First-principles data

## O vacancy–NH complex near the amorphous SiO2/amorphous InGaZnO4 interface (model 2), z = 6.6 Å into amorphous InGaZnO4, with z = 0 at interface 1
HISS results
remark: one site in one model; the glass itself may hold the carrier; the passivant doesn't stay bonded at the defect; the same calculation in HSE06 missed its lab check
(+2/+1) charge transition level above the a-InGaZnO4 VBM: 0.91 eV